Simulation summary

crystal & method & remark & result \\
\hline
MoCl* + * → Mo* + Cl* on Mo(110), with * a surface site & harmonic transition-state theory on RPBE//rev-vdW-DF2 & - & log10 of the forward rate coefficient in s⁻¹ at 200 °C 11.2; log10 of the forward rate coefficient in s⁻¹ at 300 °C 11.5; log10 of the forward rate coefficient in s⁻¹ at 400 °C 11.6; log10 of the reverse rate constant in s⁻¹ at 300 °C, per site at unit coverages 9.9 \\
elementary step CH3C(CH)CHC(C)CH2* + * → CH3C(C)CHC(C)CH2* + H* on Ru(10-15) & harmonic transition-state theory on r2SCAN+rVV10//rev-vdW-DF2 & the same calculation in rev-vdW-DF2 missed its lab check on barriers & log10 of the forward rate coefficient in s⁻¹ at 200 °C 7.7; log10 of the forward rate coefficient in s⁻¹ at 300 °C 8.7; log10 of the forward rate coefficient in s⁻¹ at 400 °C 9.4; log10 of the reverse rate constant in s⁻¹ at 300 °C, per site at unit coverages -2.1 \\
the reaction CHC(O)CH2O* → CH2C(CH)O* + O* on Cu(111) & harmonic transition-state theory on rev-vdW-DF2 & this method missed its lab check on barriers & log10 of the forward rate coefficient in s⁻¹ at 200 °C 2.3; log10 of the forward rate coefficient in s⁻¹ at 300 °C 4.2; log10 of the forward rate coefficient in s⁻¹ at 400 °C 5.6; log10 of the reverse rate constant in s⁻¹ at 300 °C, per site at unit coverages 8.2 \\
surface reaction cyclo[CCHCHCHCH]* → cyclo[CCCHCHCH]* + H* over the Al-terminated (100) plane of RuAl & harmonic transition-state theory on RPBE//rev-vdW-DF2 & - & log10 of the forward rate coefficient in s⁻¹ at 200 °C -5.8; log10 of the forward rate coefficient in s⁻¹ at 300 °C -2.6; log10 of the forward rate coefficient in s⁻¹ at 400 °C -0.3; log10 of the reverse rate constant in s⁻¹ at 300 °C, per site at unit coverages -2.2 \\
AlCl* → Al* + Cl* on Rh(111) & harmonic transition-state theory on optB88-vdW//rev-vdW-DF2 & the same calculation in rev-vdW-DF2 missed its lab check on barriers & log10 of the forward rate coefficient in s⁻¹ at 200 °C 2.0; log10 of the forward rate coefficient in s⁻¹ at 300 °C 3.8; log10 of the forward rate coefficient in s⁻¹ at 400 °C 5.1; log10 of the reverse rate constant in s⁻¹ at 300 °C, per site at unit coverages 9.8; log10 of the reaction probability per gas-surface collision at 300 °C 0.0 \\
Al-to-Ti transfer of CH3CH(CH2)CH3 on Al-terminated Al3Ti(110) (Al(CH3CH(CH2)CH3)3F* + TiF3* → Al(CH3CH(CH2)CH3)2F* + Ti(CH3CH(CH2)CH3)F3*) & harmonic transition-state theory on RPBE//rev-vdW-DF2 & the barrier may be too low, as DFT didn't follow the whole path & log₁₀(k_1/s⁻¹), forward step, per site with θ = 1 for each adsorbed reactant, T = 200 °C 6.8; log₁₀(k_1/s⁻¹), forward step, per site with θ = 1 for each adsorbed reactant, T = 300 °C 7.8; log₁₀(k_1/s⁻¹), forward step, per site with θ = 1 for each adsorbed reactant, T = 400 °C 8.5; log10 of the reverse rate constant in s⁻¹ at 300 °C, per site at unit coverages 3.8 \\